First-principles data

amorphous Si3N4 with 4.3 F and 4.3 NH per nm², surface Si atom (bonded to 4 N, and to N of the adsorbate; 1.5 Å below the adsorbate-free surface's top heavy atom) beside intact adsorbed aniline, coverage 0.86 per nm²
functional: r²SCAN+rVV10
remark: one small patch, and a learned potential made the glass; the surface is metastable, as it has a lower form
length of the shortest silicon–nitrogen bond: 1.74 Å
maximum Si–N bond length: 1.86 Å
Si–N(ads) bond length: 2.12 Å